Calculated properties

Compound; Space group; Case; Method; Remark; Result
cubic Cu₂O; Pn3̄m; hydrogen–chlorine defect pair (Hᵢ–Cl_O), in its lowest form at each charge; DFT-HSE06; "the supercell may bias an open shell's anisotropy; it may have changed its form; not checked against measurements"; ΔEf at +2% biaxial strain in the (001) plane, lowest-energy defect orientation, q = -1, EF = E_VBM -146 meV
Si; -; interstitial manganese atom (Mnᵢ), in its lowest form at each charge; DFT-HSE06; a charge isn't stable at this strain; ΔEf at +2% biaxial strain in the (001) plane, lowest-energy defect orientation, q = 0 -109 meV
zinc-blende InP; F-43m; interstitial P, in its lowest form at each charge; DFT-HSE06; it may have changed its form; ΔEf at +2% biaxial strain in the (001) plane, lowest-energy defect orientation, q = 0 -268 meV
zinc blende Si₀.₅Ge₀.₅; -; oxygen–phosphorus defect pair (Oᵢ–P_Ge), an ordered alloy, in its lowest form at each charge; DFT-HSE06; "a charge isn't stable at this strain; not checked against measurements"; ΔEf at +2% biaxial strain in the (001) plane, lowest-energy defect orientation, q = -1, EF = E_VBM -206 meV